Calculated properties

[PET-MAD-S 1.6 (machine-learned potential)] Mg3Pb5S7Se (R3m), (0001) in-plane biaxial strain of +1.6%: elastic strain energy = 3.444 meV atom⁻¹, average in-plane stress (tensile positive) = 1.447 GPa
[HSE06@PBE] CdInS2Cl (P2/m): computed band-gap energy = 1.49 eV
[r²SCAN] InS, freestanding sheet, uniaxial strain of +0.75% in the sheet plane, transverse to the shortest primitive vector: computed minimum direct band gap = 2.115 eV
[r²SCAN] Co3Sn2 (R-3m), (0001) in-plane biaxial strain of +3%: N(E) within ~0.2 eV of EF = 0.672 states/eV per atom, spin polarization ratio near the Fermi energy = -43.44 %, largest atomic spin magnetic moment = 1.521 μ_B